Simulation summary

Crystal	Space group	Functional	Energy above the ground-state hull [meV atom⁻¹]	Cohesion energy [eV/atom]	ρ [g cm⁻³]	Formation enthalpy with spin-orbit coupling [eV/atom]
Am3TaO7	Cmcm, no. 63	r2SCAN	0.0	6.45	10.88	-3.325